Simulation summary

With r2SCAN, we obtain for CaScPt2Ga [I-4m2] an electron occupation of the 4p subshell per gallium atom of 2.5 and an occupied Ga 4p band center relative to the Fermi level of -3.20 eV.

With r2SCAN, we obtain for Sr3Pd7Ga2 [R-3m] a mean net atomic charge of Sr from Bader analysis of 1.35 e, a mean net atomic charge of Pd from Bader analysis of -0.70 e and a mean net atomic charge of Ga from Bader analysis of 0.41 e.

With r2SCAN shifted to the HSE06 gap + spin-orbit coupling, we obtain for SrBi2HfO6 [R3] a photon energy at which the direct absorption coefficient reaches 1 μm⁻¹ of 3.54 eV, a calculated blueshift of the absorption onset from the bandgap of 0.03 eV, a photon energy at which the direct absorption coefficient reaches 10 μm⁻¹ of 3.63 eV, an absorption coefficient at 589 nm from direct transitions of 0.00 per μm and a limiting efficiency of a 0.5-micrometre-thick solar cell based on the direct absorption spectrum of 1.1 %.

With r2SCAN, we obtain for TiCoZn [Cmcm] (remark: metallic, and in good metals electrons carry most of the heat) a Pugh's ductility index (B/G) of 2.10, a P-wave velocity VP of 5.70 km/s, a transverse sound velocity of 3.08 km/s, an average sound velocity of 3.43 km/s, a θD of 431 K and a minimum phonon thermal conductivity of 1.2 W/(m K).

With r2SCAN+rVV10, we obtain for SnHPO3 [Cc] an electron effective mass me* at 8° from the (001) normal of 0.97 m0, an electron effective mass along a direction 8° from [100] of 2.6 m0 and an electron effective mass me* along the b direction of 7.1 m0.

With r2SCAN, we obtain for Ta3RuAl2C [Fd-3m] a L* of 78, a colour parameter a* of -1, a color parameter b* of 2 and a CIELAB chroma C* of 2.

Calculations on Pd6InAs [P4/mmm] with r2SCAN yield an electron occupation of the 4d subshell per palladium atom of 9.3, an occupied Pd 4d band center relative to the Fermi level of -2.69 eV, an electron occupation of the 5s subshell per indium atom of 1.1, an occupied In 5s band center relative to the Fermi level of -5.99 eV, an electron occupation of the 5p subshell per indium atom of 1.9 and an occupied In 5p band center relative to the Fermi level of -3.76 eV.

Calculations on HoVO4 [I41/amd] with r2SCAN yield a shortest V–O bond length of 1.71 Å and a shortest Ho–O bond length of 2.28 Å.

Calculations on MnCrVS4 [Cm] with r2SCAN yield a shortest Cr–S bond length of 2.37 Å, a shortest Mn–S bond length of 2.37 Å and a shortest V–S bond length of 2.42 Å.

Calculations on MgCoMn3O8 [R-3m] with r2SCAN+U yield a valence-band hole effective mass within the ab plane of 4.0 m0 and a hole effective mass along [001] of 3.6 m0.

With r2SCAN, we obtain for LaY2Pd2 [P4/mbm] an optical absorption per unit volume of a small spherical particle in water between 400 and 700 nm of 22 μm²/μm³ and an optical absorption per unit volume of a small spherical particle in water between 700 and 1350 nm of 5.4 μm²/μm³.

Calculations on HgGeS [P3m1] with r2SCAN+rVV10 yield a mean net atomic charge of Hg from Bader analysis of 0.01 e, a mean net atomic charge of Ge from Bader analysis of 0.78 e and a mean net atomic charge of S from Bader analysis of -0.79 e.

With r2SCAN+rVV10, we obtain for C26H26S2 [P-1] a conduction-band effective mass along a of 1.7 m0.

Calculations on ScMn6Ga6 [Imm2] with r2SCAN yield a dNN(Mn–Mn) of 2.52 Å, a shortest Mn–Ga bond length of 2.57 Å and a shortest Sc–Ga bond length of 2.87 Å.

With r2SCAN, we obtain for LaInS3 [P21/m] an average electron effective mass of 0.66 m0.

Calculations on Zr2PdAu3 [P4mm] with r2SCAN (remark: metallic, and in good metals electrons carry most of the heat) yield a Pugh's ductility index (B/G) of 2.87, a P-wave velocity VP of 4.26 km/s, a transverse sound velocity of 2.08 km/s, an average sound velocity of 2.33 km/s, a θD of 264 K and a minimum phonon thermal conductivity of 0.67 W/(m K).